Simulation summary

a shorted capacitor of polar (Pca21) Hf0.5Zr0.5O2 (001) between Ta-ended TaN(111) electrodes, 8 cation planes thick, ordered alloy, rock-salt TaN strained to fit the film, abrupt single-domain model, polarization counted from cubic fluorite, with 1/2 H added for each outermost cation at its top interface, polarized away from the top interface, at the interface that the polarization points toward by r2SCAN+rVV10 (remark: not checked against measurements) => interfacial Hf–Ta contact density (Hf in the film, Ta in the electrode) 15.1 per nm², minimum distance between Hf in the film and Ta in the electrode 2.91 Å, mean separation of film Hf and electrode Ta atoms in contact across the interface 3.35 Å